tetragonal Mn-Pt-Pd compound MnPtPd2 (P4/mmm) was studied in SevenNet-l3i5 (machine-learned potential), where its bulk modulus equals 168 GPa.